## RuSi (Pm-3m), free-standing 0.62 nm thick (110) film, 3 atomic layers, 300 K, current along [001]
r²SCAN results
remark: not checked against measurements
ballistic conductance per unit width: 7.71 G₀/nm
conductance per unit cross-section in the ballistic limit: 0.965 ×10¹⁵ S/m²
ballistic conductance per unit area relative to bulk: 2.23
electrical conductivity normalized to the bulk value for the same constant relaxation time: 1.26

## RuAl (Pm-3m), free-standing (110) slab, 0.63 nm thick,, thickness 3 ML, temperature 300 K, current direction [001]
PBEsol on rescaled r²SCAN geometries results
remark: not checked against measurements
ballistic conductance per unit width: 8.84 G₀/nm
conductance per unit cross-section in the ballistic limit: 1.08 ×10¹⁵ S/m²
ballistic conductance per unit area relative to bulk: 0.847
electrical conductivity normalized to the bulk value for the same constant relaxation time: 0.564

## IrAl (Pm-3m), free-standing (110) slab, 1.06 nm thick,, 5-atomic-layer slab, ordered O adsorption on the top side at a coverage of 7.9 × 10¹⁴ atoms/cm², conduction along [1-10] at 300 K
PBEsol + non-self-consistent spin-orbit coupling on rescaled r²SCAN geometries results
remark: not checked against measurements
ballistic conductance per unit width: 3.82 G₀/nm
conductance per unit cross-section in the ballistic limit: 0.280 ×10¹⁵ S/m²
ballistic conductance per unit area relative to bulk: 0.913
electrical conductivity normalized to the bulk value for the same constant relaxation time: 0.678
ballistic conductance normalised by that of the bare film for the same transport direction: 0.735

## Mo (Im-3m), free-standing 0.67 nm thick (110) film, 3 atomic layers, with 7.1 H atoms/nm² adsorbed in an ordered layer on the top face, 300 K, current along [001]
RPBE on rescaled r²SCAN geometries results
remark: not checked against measurements
ballistic conductance per unit width: 10.7 G₀/nm
conductance per unit cross-section in the ballistic limit: 1.23 ×10¹⁵ S/m²
ballistic conductance per unit area relative to bulk: 0.984
electrical conductivity normalized to the bulk value for the same constant relaxation time: 0.648
ballistic conductance normalised by that of the bare film for the same transport direction: 0.820

## Ru (P63/mmc), free-standing (0001) slab, 1.71 nm thick,, thickness 8 ML, temperature 300 K, current direction [11-20]
PBEsol on rescaled r²SCAN geometries results
remark: not checked against measurements
G_ball/W (ΔEF = -0.2 eV): 34.6 G₀/nm
G_ball/W (ΔEF = -0.1 eV): 33.8 G₀/nm
G_ball/W (ΔEF = +0.1 eV): 34.0 G₀/nm
G_ball/W (ΔEF = +0.2 eV): 35.2 G₀/nm

## WSi2 (I4/mmm), free-standing 1.78 nm thick (101) film, 18 atomic layers, both faces Si-terminated and cut 0.99 Å above the next W layer, 300 K, current along [1-1-1]
PBEsol + non-self-consistent spin-orbit coupling on rescaled r²SCAN geometries results
remark: not checked against measurements
ballistic conductance per unit width: 7.48 G₀/nm
conductance per unit cross-section in the ballistic limit: 0.325 ×10¹⁵ S/m²
ballistic conductance per unit area relative to bulk: 1.99
electrical conductivity normalized to the bulk value for the same constant relaxation time: 0.856

## Al (Fm-3m), free-standing (111) slab, 1.15 nm thick,, thickness 5 ML, temperature 300 K, current direction [1-21]
r²SCAN results
remark: not checked against measurements
ballistic conductance per unit width: 21.3 G₀/nm
conductance per unit cross-section in the ballistic limit: 1.43 ×10¹⁵ S/m²
ballistic conductance per unit area relative to bulk: 1.01
electrical conductivity normalized to the bulk value for the same constant relaxation time: 0.844

## NbAs (I41md), free-standing (001) slab, 0.59 nm thick,, asymmetric slab of 4 atomic layers, ordered N adlayer (8.3 atoms/nm²) on the Nb-terminated top surface, 300 K, transport along the higher-conductivity in-plane <100> direction
PBEsol + non-self-consistent spin-orbit coupling on rescaled r²SCAN geometries results
remark: not checked against measurements
G_ball/W (ΔEF = -0.2 eV): 6.13 G₀/nm
G_ball/W (ΔEF = -0.1 eV): 6.69 G₀/nm
G_ball/W (ΔEF = +0.1 eV): 4.78 G₀/nm
G_ball/W (ΔEF = +0.2 eV): 3.88 G₀/nm